First-principles data

Q: What does WC give for Mg₄La₂AuAg (Amm2) (Amm2 order with 44% unlike pairs) (remark: doubtful: it includes the strain energy of another functional's geometry)?
A: The energy per atom referenced to the Amm2-ordered phase with 67% unlike pairs is -1.054 meV atom⁻¹.